DFT results

| Formula | Space group | System | Theory | Result |
|---|---|---|---|---|
| tetragonal Ag2ZnSiO4 | #82 | (100) surface, 9.9 Å thick | DFT-r2SCAN | conduction band minimum below the vacuum level 5.2 eV |
| rhombohedral BaBiO3 | R-3 | Ta substituting for Ba, 1 in 8 | DFT-HSE06 | calculated widest gap in the density of states around EF 0.543 eV; calculated E_gap (HOMO-LUMO) 0.000 eV |
| monoclinic Sr3Al2Si2 | #12 | Ge-for-Al substitution (Ge_{Al}), 1 of 10 replaced | DFT-HSE06 | mean density of states in a window of roughly ±0.4 eV centred on EF 0.259 states/eV per atom |
| monoclinic YHOSe | #11 | (010) surface, 5.9 Å thick | HISS | calculated lowest direct band-gap energy E_dir 3.832 eV |
| monoclinic LaAuO3 | #11 | neutral Cu at an interstitial site (Cu_{i}), 30 atoms per supercell | DFT-HSE06 | calculated widest gap in the density of states around EF 1.733 eV; calculated E_gap (HOMO-LUMO) 1.733 eV; total spin moment per cell 1 μB; highest spin magnetic moment among all atomic sites 0.475 μB |
| MnCo4 | I4/m | (110) surface, 3.9 Å film | HSE12 | electron work function 3.9 eV |
| orthorhombic HfCrAl4 | #51 | - | HISS | mean density of states in a window of roughly ±0.4 eV centred on EF 0.377 states/eV per atom; spin polarisation in the vicinity of the Fermi level -1.29 %; highest spin magnetic moment among all atomic sites 3.498 μB |
| ZrPd2In | - | (110) slab, roughly 9 Å in thickness, outermost In sites occupied by Sn | DFT-r2SCAN | mean density of states in a window of roughly ±0.2 eV centred on EF 0.698 states/eV per atom |
| tetragonal AuO | #88 | (110) surface, 4.8 Å thick | DFT-PBEsol | calculated VBM–CBM gap 0.0 eV |
| rhombohedral CsLaTe2 | #160 | (11-20) surface, 7.0 Å thick | DFT-HSE06 | conduction band minimum below the vacuum level 2.4 eV |
| Sr2Pd2Ag | P4/mbm | - | DFT-r2SCAN | mean density of states in a window of roughly ±0.4 eV centred on EF 0.424 states/eV per atom |
| orthorhombic ScIn3Bi2O4 | #38 | - | DFT-PBEsol | calculated VBM–CBM gap 0.0 eV |